Simulation summary

[DFT-r2SCAN] KAsTeO6 (P-31c): bulk elastic modulus = 66 GPa
[DFT-r2SCAN] SrBaK4O4 (P-3m1): magnetic moment = 0.00 Bohr magnetons per atom
[r2SCAN+rVV10] HgAu2O(CO3) (P1): magnetic moment = 0.00 Bohr magnetons per atom
[r2SCAN+rVV10] Cu3Nd3Sb4 (I-43d): bulk elastic modulus = 82 GPa
[r2SCAN+U] Rh2Ni17O20 (P-1): volume per atom = 9.4 A^3/atom
[the study of adsorption in HSE06+D4 (starting from r2SCAN's structures)] Zr2InCuS6(0 0 1) surface (P-1), slab: large: energy of adsorption of CO from the D4-corrected HSE06 hybrid functional = -0.93 eV
[r2SCAN+rVV10] Tl2Se (P63/mmc): exfoliation energy (E_exf) = 21.0 meV Å⁻², exfoliation energy per unit area without the van der Waals term = 5.9 meV Å⁻²
[DFT-HSE06] Ga15La8AsO36 (Cm): volume per atom = 13.4 A^3/atom